Simulation summary

DFT-r2SCAN run on orthorhombic Cu₁₀ScY (Pmmm) finished: formation energy from the elements = -0.2 eV per atom
r2SCAN+rVV10 run on monoclinic La₆SbSe₅ (C2/m) finished: formation energy from the elements = -2.1 eV per atom
r2SCAN+U+rVV10 run on triclinic Sn₂TiRbCl₈ (P1̄) finished: formation energy from the elements = -1.6 eV per atom
r2SCAN+rVV10 run on orthorhombic NaKCs₂Te₂ (Ibam) finished: formation energy from the elements = -1.2 eV per atom
r2SCAN+U run on Cs2Ni3InF12 (R-3m) finished: formation energy from the elements = -2.6 eV per atom
DFT-r2SCAN run on tetragonal PtPd₅Ca₈ (I4̄) finished: formation energy from the elements = -0.6 eV per atom
DFT-r2SCAN run on orthorhombic Zn₅Pd₄Ru (Pmmm) finished: formation energy from the elements = -0.5 eV per atom
r2SCAN+rVV10 run on monoclinic SnAuAsTe₃ (P2₁/m) finished: formation energy from the elements = 0.0 eV per atom